Simulation summary

Calculations on TiCp(NMe2)3 adsorbed on α-cristobalite SiO2(101) with 4.9 single silanols per nm² (molecularly adsorbed at 0.61 per nm²) with r2SCAN+rVV10 (remark: this method missed its lab check) yield an adsorption energy (negative if bound) of -1.07 eV.